Calculated properties

Fe15Ge8O36 in P-1, triclinic was studied in r²SCAN+U, where its shear modulus G equals 64 GPa and its elastic modulus (E) equals 166 GPa.

Within r2SCAN, Ir2Ti2Ca in I4/mmm, tetragonal is found to have a shear modulus G of 34 GPa and an elastic modulus (E) of 94 GPa.

Mg3SeS2 in P-3m1, trigonal was studied in r²SCAN+rVV10, where its shear modulus G equals 55 GPa and its elastic modulus (E) equals 132 GPa.

Within r²SCAN+U, olivine-type MgCaGeO4 is found to have a shear modulus G of 55 GPa and an elastic modulus (E) of 139 GPa.